{"compound": "As2Au3KNa2", "space_group": "R-3m", "method": "SG4", "E_form [eV per atom]": -0.36}
{"compound": "Lu2N", "space_group": "R-3m", "method": "PET-OMat-S (machine-learned potential)", "incompressibility [GPa]": 82}